First-principles data

initially bare (111)-oriented Cu₂O after a surface uptake of 14.5 × 10¹⁴ HCl/cm², surface unit cell of 1.24 nm² / r2SCAN+rVV10 (remark: a rebuilt layer, which a real surface needn't reach; from a provisional projection) / mean ICOHP of the intact back bonds to Cu before the modification (lifted surface Cu bonded to 3 Cl of the added atoms): -1.13 eV / mean ICOHP of the intact back bonds to Cu after the modification (lifted surface Cu bonded to 3 Cl of the added atoms): -0.52 eV